{"formula": "YAu2", "sg": "I4/mmm", "case": "using the ScAu2 cell parameters", "xc": "LDA", "remark": "without LO-TO splitting", "maximum zone-center phonon frequency (no LO-TO splitting) [cm-1]": 223}